monoclinic HfO₂ [P2₁/c], P_O center, O site with Hf coordination number 3 and average bond distance 2.08 Å, supercell moment 0 μB for charge +3, 1 μB for charge +2, metastable atomic arrangement for charge +3; r2SCAN + one-dimensional multiphonon theory with HSE06 coupling (remark: it has rearranged away from the named sites; one charge is never the lowest (negative U); one vibration describes it poorly; other routes probably dominate; depends on where the coupling is taken; such values missed their lab check badly, and real capture can be far faster); electron capture cross-section σn at 300 K via direct multiphonon emission, defect charge q = +3 before capture: 8e-16 cm²
rock-salt ZrN [Fm-3m], Hᵢ center, ground-state configuration along the migration path; RPBE (remark: not checked against measurements); one third of the trace of the isotropic elastic dipole tensor, Tr(P)/3 (positive if the defect expands the lattice): 4.6 eV
SiFI₃/C54-TiSi₂(111) (Si-terminated); rev-vdW-DF2 (remark: this method missed its lab check); adsorption energy E_ads (negative = bound): -0.67 eV; formation energy referenced to gas-phase HF, SiH₄, HI and H₂: -3.83 eV
oxygen interstitial (O_i) in amorphous In₂O₃, site hosting a peroxo group at defect charge 0, one O bound to two In (2.16, 2.22 Å) and the other to three In (2.11, 2.33, 2.53 Å); HSE06 (relaxed in HSE06) (remark: a learned potential made the glass; not checked against measurements, and a related check on crystals missed; one site in one model); E_CBM - E(0/-): -0.04 eV; E_CBM - E(-/2-): 0.68 eV; E(0/2-) - E_VBM: 1.75 eV; E(0/-) - E_VBM: 2.11 eV; E(-/2-) - E_VBM: 1.39 eV